Calculated properties

r2SCAN predicts that Hf₄CS(101̄2) (P6₃/mmc) has a vacuum work function of 3.75 eV.

r2SCAN predicts that WS₂ doped to 10^20.5 cm⁻³ with niobium, grown at 1100 °C in 10^−3 bar of hydrogen with the anion chemical potential a fraction 0.8 of the way from the anion-poor to the anion-rich limit, and subsequently annealed at 775 °C (remark: hydrogen from H2 or its compound with the anion, whichever gives it the lower chemical potential) has a log10 p (cm^-3) of 20.50, a common logarithm of the solubility per cubic centimeter of 20.87 and a supersaturation Δμ of -0.277 eV.

r2SCAN gives Pb₂Cs₆O₅ (C2/m) an ion-clamped dielectric constant (r²SCAN) of 3.81.

r2SCAN predicts that WBeN₂ (P6₃mc) has a magnetic moment per atom of 0.00 μB/atom.

r2SCAN predicts that Ti₂Mg₃O₅ (P3̄m1) has a G of 159 GPa and a Young's modulus of 377 GPa.

PBE gives Ti on BeTe-capped GaP(110) (cap thickness: 2 atomic layers) an n-type Schottky barrier height of 1.50 eV, a log10 of the gap-state density at midgap of 13.39 per eV and cm², a separation work of 0.607 J/m² and a Fermi-level pinning slope S of 0.31.

band alignment in G0W0 (on r2SCAN's bands) gives scheelite-type yttrium orthovanadate(001) a G₀W₀ ionisation potential (IP) of 8.37 eV and a one-shot GW electron affinity at the most stable facet of 3.60 eV.

r2SCAN predicts that Os₃W₃Zr₂La(0001) (P3̄m1) has a vacuum work function of 2.35 eV.

PBE gives BaSi (Pnma) a magnetic moment per atom of 0.00 μB/atom.

PBE predicts that IrAc (Cmcm) has a mass per unit volume of 13.08 g/cm³, a formation energy with respect to competing phases of 15 meV atom⁻¹, a cohesive energy E_c of 6.06 eV atom⁻¹ and a Fermi-level density of states of 0.34 per eV per atom.

r2SCAN+rVV10 predicts that BaPS4 (P-1) has a mass per unit volume of 2.79 g/cm³, a formation energy with respect to competing phases of 105 meV atom⁻¹ and a cohesive energy E_c of 4.08 eV atom⁻¹.

r2SCAN gives SrSn3S4 (Cm) a formation enthalpy of -0.96 eV atom⁻¹.

r2SCAN predicts that NaLaFeH6 (F-43m) has a mean atomic volume of 9.9 Å³/atom.

PBE gives InHg(011̄2) (R3̄m) a surface energy of 0.22 J/m².

RPBE energies in a Boltzmann average over cells with 0 to 3 CO gives the Pt₃Ag/Co/Rh(111) surface (T = 200 °C) a coverage of CO of 0.00 ML.

r2SCAN gives HgCu₂S₂ (P4̄m2) a formation enthalpy of -0.14 eV atom⁻¹.